Computed values

lead lanthanum iridium oxide Pb2LaIrO6 (R-3) by HSEsol -> maximum site-projected spin moment 1.130 Bohr magnetons
gallium aluminum phosphide Ga7AlP8 (P3m1), -1% equibiaxial strain in (0001) by PBEsol -> atomic volume 19.8 Å^3/atom
ZrSnS2Se2 (C2), +3% uniaxial strain along [010] by r2SCAN -> theoretical smallest direct gap 1.288 eV
CdI2-type rhodium ditelluride, +2.4% (0001) biaxial strain, out-of-plane dimension fixed by PBE (remark: without LO-TO splitting) -> highest Γ-point phonon frequency 173 cm^-1
lithium niobium silver oxide LiNb2AgO6 (R32) by PBEsol -> atomic volume 11.3 Å^3/atom
Pb2SSe, two-dimensional crystal, uniaxial strain of +2% in the sheet plane, transverse to the shortest primitive vector by PET-OMat-S (machine-learned potential) -> E_strain 1.227 meV/atom, 2D uniaxial stress σ (positive in tension) 0.402 N/m
HfSi3O8 (P3m1) by r2SCAN -> cell parameter a 5.423 Å, lattice parameter c 9.239 Å, volumetric mass density 2.757 g/cc, average nearest-neighbor distance 1.633 Å
indium gallium selenide InGaSe3 (P63/mmc) by r2SCAN -> atomic volume 24.9 Å^3/atom